r2SCAN predicts that TaSnS2 (P63/mmc) has a density of states within about 0.2 eV of the Fermi energy of 0.301 states/eV per atom. PBE predicts that NaLi₆Sc (R3̄m) has a density of states within about 0.2 eV of the Fermi energy of 0.818 states/eV per atom. SCAN gives Pb₂HgSe₃ (Immm) (remark: doubtful) a density of states within about 0.2 eV of the Fermi energy of 0.084 states/eV per atom. PBE+D3(BJ) gives ordered Zr₀.₅Ti₀.₅Se₂ (P3̄m1) (constrained to the ZrTiS₄ lattice) a density of states within about 0.2 eV of the Fermi energy of 0.253 states/eV per atom. PBEsol predicts that Co₃Ni₃GeSi₂ (Pm) (constrained to the Pd₃Ni₃GeSi₂ lattice) has a density of states within about 0.2 eV of the Fermi energy of 1.010 states/eV per atom, a spin polarisation in the vicinity of the Fermi level of -60.41 % and a highest spin magnetic moment among all atomic sites of 1.072 μB. WC gives La₃YN (Pm3̄m) (constrained to the La₃InN lattice) a density of states within about 0.2 eV of the Fermi energy of 0.964 states/eV per atom. PBEsol predicts that trinickel aluminide (Fm3̄m) (at 12 GPa) has a density of states within about 0.2 eV of the Fermi energy of 0.655 states/eV per atom and an average band velocity magnitude at EF of 3.274 10⁵ m/s. LDA gives TaOTe (Cmmm) a density of states within about 0.2 eV of the Fermi energy of 0.644 states/eV per atom.